Computed values

SrCa5Te6 in C2/m, Bi substituting for Te (site 1 of 2), 1 in 18 / DFT (LDA) (remark: doubtful: it includes the strain energy of another functional's geometry) / substitutional energy 2.56 eV